Calculated properties

We ran PBEsol on Ti4Cr [I4/m] (-1.5% biaxial strain in the (001) plane) and found that its theoretical bandgap is 0.00 eV. We ran revTPSS on SbNO [I212121] and found that its theoretical bandgap is 1.38 eV. We ran PBEsol on LaCoPtAs2 [I-4m2] and found that its theoretical bandgap is 0.00 eV. When Zr2VAl3 [R-3m] (+2.4% [0001] uniaxial strain) is calculated with r2SCAN, the theoretical bandgap is 0.00 eV. When CsZnCdBO3Cl2 [R3] is calculated with HSE06, the theoretical bandgap is 4.84 eV. We ran PBEsol on TiInSi [Cmcm] and found that its theoretical bandgap is 0.00 eV. When TaMoSi [P-62m] is calculated with HISS, the theoretical bandgap is 0.00 eV. We ran DD-RSH-CAM+SOC on Mg3ZnTi2O8 [R-3m] and found that its theoretical bandgap is 7.59 eV. When TiPtS3Se [P3m1] (+1.6% biaxial strain in (0001), no Poisson relaxation) is calculated with HSE06+D3(BJ), the theoretical bandgap is 0.61 eV. When MgCd2Zn3O6 [R3] is calculated with HISS, the theoretical bandgap is 3.14 eV. When Pb2BiInS5 [Cmc21] is calculated with HSE06, the theoretical bandgap is 2.06 eV. We ran RS-DDH on K5ClI4 [Immm] and found that its theoretical bandgap is 6.39 eV. When Mo4ZnInC2 [P-6m2] is calculated with HSE06, the theoretical bandgap is 0.00 eV. We ran LDA+SOC on CaCl2 [R-3m] and found that its theoretical bandgap is 4.88 eV. Experiment gives CaCl2 (Pnnm) a band gap of 10.5 eV (single crystal, XPS and quantum yield). We ran BEEF-vdW on AgZnSO4F [C2/c] and found that its theoretical bandgap is 2.58 eV. When wurtzite MgTe [P63mc] (+3% biaxial strain in the (0001) plane) is calculated with LDA, the theoretical bandgap is 2.11 eV. When unstrained MgTe (β, wurtzite, P63mc) is measured, the band gap is 3.49 eV (direct).